Calculated properties

When interstitial O near the interface of amorphous Al2O3 on amorphous InGaZnO4 (2.3 Å into the amorphous Al2O3 from interface 1, bonded to 1 Al + 1 In + 1 O at charge +1, bonded to 2 Al + 1 In at charge -2) is calculated with HSE (remark: one site in one model; includes a wider rearrangement of the stack; the defect moves or rebonds away from this site; not converged with the cell's size; its depth differs with its charge; this method missed its lab check), the effective electron correlation energy, U_eff, of the defect in charge state -1 is -0.34 eV.

We ran RPBE//r2SCAN+rVV10 on the reaction O-H* + (O)2SiCl2* → (O)3SiCl* + HCl (later ligand exchange; following O-H* + SiCl4 → O-SiCl3* + HCl and then O-H* + O-SiCl3* → (O)2SiCl2* + HCl; the grafted Si is bonded to two O of the surface) on hydroxylated α-phase Al2O3(0001) at 15.3 bridging OH per nm² (1.37 nm² supercell) (remark: r2SCAN+rVV10 missed its lab check on barriers) and found that its reaction barrier is 0.31 eV, its reverse barrier from the adsorbed products is 0.35 eV and its overall energy barrier including desorption (largest rise from any state to a subsequent one) is 0.31 eV.

We ran HSE on a •C≡Si_3 centre near the polar-face 4H-SiC/SiO2 interface (0.8 Å into the 4H-SiC from interface 2, the C face, (000-1), of 4H-SiC against SiO2, total charge +1, reaction: C-H → bare C + H in a nearby bond) (remark: one path at one site in one model; the products have a lower arrangement; this method missed its lab check) and found that its energy of the final state relative to the neutral passivated site alone and a hole at the valence edge of 4H-SiC is 2.44 eV.

We ran HSE on a Pb atom occupying an Al lattice site in Al7ScN8 (space group Cm, no. 8) (ordered alloy, Wyckoff position 2a, coordinated by 4 N at an average distance of 1.91 Å) and found that its nearest-neighbour Pb–N distance, charge state +1 is 2.09 Å, its off-center displacement of Pb (charge state +1) is 0.02 Å, its nearest-neighbour Pb–N distance, charge state 0 is 2.19 Å, its off-center displacement of Pb (charge state 0) is 0.07 Å, its nearest-neighbour Pb–N distance, charge state -1 is 2.26 Å and its off-center displacement of Pb (charge state -1) is 0.07 Å.

When Al3V (space group I4/mmm, no. 139) (D0₂₂, (001)[110] shear, other stress components relaxed) is calculated with RPBE, the τ_true(γ = 1.4%) is 1.35 GPa, the τ_true(γ = 3.5%) is 3.37 GPa, the τ_true(γ = 7%) is 6.59 GPa, the τ_true(γ = 10.5%) is 9.54 GPa, the τ_true(γ = 14%) is 12.1 GPa and the τ_true(γ = 17.5%) is 14.2 GPa.

When a missing Si atom complexed with a S atom occupying an O lattice site in α-quartz SiO2 (charge +1, spin 1/2, about C1 symmetry, nucleus: O with 1 Si at 1.59 Å, 2.07 Å from the atom with the most spin) is calculated with r2SCAN on HSE06 geometries (remark: this charge is never the stable one; in a test radical the isotropic part was over 25% off the all-electron value), the ¹⁷O hyperfine coupling (Axx + Ayy + Azz)/3 is -118 MHz and the anisotropic ¹⁷O hyperfine coupling constant b (A∥ = a + 2b) is -46.6 MHz.

When C on Si's site next to Ge on Si's site in β-Si3N4 (space group P63/m) (charge -1, spin 1/2, about C1 symmetry, nucleus: Si with 4 N at 1.72 to 1.75 Å, 2.75 Å from the atom with the most spin) is calculated with HSE, the net spin within the atom's Voronoi cell is 0.012 electrons, the atomic s spin population ρs (PAW sphere) is 0.005 electrons, the local p-channel spin population (PAW-sphere projection) is 0.005 electrons and the d-projected spin magnetization within the atom's PAW sphere is 0.002 electrons.

We ran RPBE + harmonic transition-state theory on rescaled rev-vdW-DF2 geometries and vibrations on migration of atomic fluorine out toward the Al-terminated (001) face of θ-phase CuAl2 (1.4 F atoms/nm², from the lowest-energy site at a depth of 2.15–5 Å to the lowest-energy site within 2.15 Å below the surface) (remark: not checked against measurements) and found that its log₁₀[k(200 °C)/s⁻¹] is 6.1, its log₁₀[k(300 °C)/s⁻¹] is 7.3 and its log₁₀[k(400 °C)/s⁻¹] is 8.1.

When one impact of a neutral 25 eV He atom on uncovered (-111) face of HfO2 in the monoclinic phase (target at 0 K, bombarded at normal incidence, line of incidence 0.80 Å from O (1.2 Å below the surface) and 1.59 Å from Hf (1.2 Å below), depth zero at the highest host atom, negative on the vacuum side) is calculated with r2SCAN molecular dynamics (remark: the total energy wasn't well conserved; one trajectory, not a mean), the lattice kinetic energy of the slab at time 319.2 fs is 8.50 eV.

When a Zn atom (bonded to 4 O; 3.79 Å from the defect) at an O vacancy holding one H (charge +1; as H on metal; the missing O was bonded to 2 Ga and 1 Zn; nearest metals Ga at 1.8 Å, Ga at 2.2 Å, Zn at 2.4 Å, Ga at 2.9 Å and Ga at 3.1 Å) in a-Ga-Zn-O (cation ratio Ga:Zn = 5:1) is calculated with LAK on r2SCAN geometries (remark: such values missed their lab check; a learned potential made the glass), the QCC C_Q for Zn-67 is -20.1 MHz.

We ran ωB97M-V/C-PCM//B3LYP-D4 on the hydrolysis of the Si-P bond of SiF3-PH2 (a cluster model of phosphorus-doped silicon) in aqueous solution (neat H₂O, associative path, 3 added explicit H₂O) (remark: this method missed its lab check; the change with temperature is unreliable) and found that its common logarithm of the transition-state theory (TST) rate per bond per second in pure water at 80 °C is 3.8 and its common logarithm of the transition-state theory (TST) rate per bond per second in pure water at 160 °C is 3.9.

When I adsorbed on clean Au(100), coverage 8.9 nm⁻² (1.34 nm² surface cell) is calculated with RPBE//r2SCAN+rVV10 (remark: a rebuilt layer, which a real surface needn't reach; r2SCAN+rVV10 missed its lab check on level shifts), the vacuum level relative to the Fermi level is 5.67 eV and the shift in work function (ΔΦ) caused by the surface modification is 0.82 eV.